- aluminum nitride, interstitial Cr (Cr_i), defect conc. 1E20/cm3, q = +3, 3 unpaired e⁻, directional avg., excl. free-carrier scattering: HSE06 (partly with r2SCAN force constants) + T-matrix and Boltzmann transport (remark: the same calculation in r2SCAN missed its lab check on dopants that give free carriers; the defect's scattering is probably a little low; leaves out scattering by the defect's spin or reorientation) lattice thermal conductivity at 300 K (free paths limited by boundaries to 20 nm) 24.4 W/(m K), lattice thermal conductivity at 300 K (free paths limited by boundaries to 100 nm) 46.9 W/(m K), lattice thermal conductivity at 300 K (free paths limited by boundaries to 1000 nm) 81.0 W/(m K)